Calculations on NaYP₂S₆ (P-1, #2) with DFT (r2SCAN) yield a per-axis u_rms of Na at T = 0 K of 8.9 pm, a per-axis u_rms of Na at T = 300 K of 20.9 pm, a per-axis u_rms of P at T = 0 K of 4.8 pm, a per-axis u_rms of P at T = 300 K of 10.2 pm, a per-axis u_rms of S at T = 0 K of 5.7 pm and a per-axis u_rms of S at T = 300 K of 12.1 pm.
With r2SCAN with spin–orbit coupling, we obtain for conduction electrons in potassium sodium thorium fluoride (KNaThF₆) (P-3, #147) (remark: The electrons are so heavy that they may hop rather than move in bands, which the calculation assumes) a S at carrier concentration 1e+18 cm⁻³ and T = 600 K of -822 μV/K, a S at carrier concentration 1e+19 cm⁻³ and T = 600 K of -623 μV/K, a S at carrier concentration 1e+20 cm⁻³ and T = 600 K of -425 μV/K and a S at carrier concentration 1e+21 cm⁻³ and T = 600 K of -226 μV/K.